The (021) surface plane of ThRh2In2 in No. 36 was studied in r2SCAN+rVV10, where its surface energy γ equals 1.4 J m⁻².
The (10-11) surface plane of hexagonal close-packed thulium was studied in r2SCAN+rVV10, where its surface energy γ equals 1.3 J m⁻².
LiPr4IrO8 in No. 65 was studied in HSE06 hybrid DFT (remark: 4f levels left out), where its calculated Eg equals 1.6 eV.
LiCaNi2Ge2 in No. 164 was studied in r2SCAN meta-GGA, where its K0 equals 80 GPa.
Within phonons at Γ and the response to a field (r2SCAN+rVV10), In3AlP4 in I-42m (temperature: 900, bands: hse06, carriers: holes, doping: 19) is found to have a static relative permittivity supplied to AMSET of 11.6 and an effective polar-mode energy Epo of 43 meV.
Within optB86b-vdW, Sn3Se2S2 in No. 12 is found to have a density of 5.13 g/cc, an energy above the lowest-energy combination of other phases of 37 meV per atom and a DOS at the Fermi level of 0.02 per eV per atom.
Within r2SCAN meta-GGA, the (103) surface plane of MnPd7Ge2 in No. 139 is found to have a workfunction of 4.6 eV.
Within derived from the Bethe-Salpeter equation (on r2SCAN's bands, from G0W0's gap), with any spin-orbit correction, cubic K2LiAlF6 in No. 225 is found to have a lowest bright exciton energy (incl. any SOC shift) of 11.83 eV.
Within r2SCAN+U, BaCr2O4 in No. 59 is found to have a density of 5.37 g/cc and an energy above the lowest-energy combination of other phases of -64 meV per atom. When BaCr2O4 (orthorhombic) is measured, the density is 4.9 g/cm³.
The (221) surface of Nb6FeAl in Pm-3 was studied in r2SCAN meta-GGA, where its surface energy γ equals 2.5 J m⁻².
Within r2SCAN meta-GGA, the (110) surface plane of A15 triniobium aluminide in No. 223 is found to have a surface energy γ of 2.4 J m⁻².
Within Boltzmann equation in r2SCAN, Sc3SbTe3 in No. 214 is found to have an off-diagonal fraction κOD/κL at 300 K (BTE, r2SCAN) of 8.96 % and a mean phonon Γ/ω at 300 K (r2SCAN BTE) of 1.23 %.
Within r2SCAN meta-GGA, LaPdSbO6 in P312 is found to have a lattice thermal conductivity along the most conductive direction at 300 K (BTE, r2SCAN) of 10.18 W/mK.
The (10-13) surface plane of PrZnGa in No. 194 was studied in r2SCAN meta-GGA, where its workfunction equals 3.3 eV.
NbIrGe in No. 62 was studied in DFT (PBEsol), where its K0 equals 245 GPa.
Within HSE06 hybrid DFT, Rb2Bi4Se7 in No. 11 is found to have a calculated smallest direct gap of 1.19 eV.